regular germanium-germanium bond near the interface of GeO₂ on Ge(001), 1.1 Å into the Ge from interface 1, total charge 0, reaction: among the atoms of Ge-Ge + NH3, a step that breaks Ge-Ge, Ge-Ge, Ge-N and N-H and forms Ge-H, Ge-N and Ge-H by HISS (remark: one path at one site in one model; a more direct path may be much lower; not checked against measurements) → energy of the transition state relative to the neutral site alone and NH3 in the gas 3.47 eV